H transfer from HCOOH* to hfac* to form Hhfac* and HCOO* on the Rh(100) surface, Hhfac: hexafluoroacetylacetone (enol), hfac: hexafluoroacetylacetonate by optB88-vdW//rev-vdW-DF2 (remark: the same calculation in rev-vdW-DF2 missed its lab check; a lower minimum lies just before the saddle; the top lies below the separated reactants or products) -> energy barrier measured from the isolated adsorbed reactants -0.15 eV
the reaction MoOCl4* + Al* → MoOCl3* + AlCl* on Mo(110) precovered with 14.3 Al per nm², 1.12 nm² cell by RPBE//rev-vdW-DF2 (remark: it may split as it lands; only an estimate, as no saddle converged) -> energy barrier measured from the isolated adsorbed reactants 0.82 eV
reaction Ru(cymene)(chd)* + O* → Ru(cyclo[CH2CHCHCHCHCH])(cymene)* + OH* on Ru(0001) precovered with 5.0 O per nm², 1.59 nm² cell, chd: 1,3-cyclohexadiene, cymene: p-cymene by rev-vdW-DF2 (remark: this method missed its lab check on clean surfaces' barriers) -> energy barrier measured from the isolated adsorbed reactants 1.23 eV
AlI2* + CuI* → AlI3* + Cu* step on the (101) facet of θ-phase CuAl2 with Al/Cu termination by r²SCAN+rVV10//rev-vdW-DF2 (remark: the same calculation in rev-vdW-DF2 missed its lab check; a lower path, on which other bonds change too, may exist; only an estimate, as no saddle converged) -> energy barrier measured from the isolated adsorbed reactants 0.33 eV